First-principles data

YCo₂Si₂(100) (No. 139) (9.6 Å film) was studied in HISS, where its work function φ equals 4.20 eV.

CoAl(001) (No. 198) (6.8 Å film) was studied in PBEsol, where its work function φ equals 4.53 eV.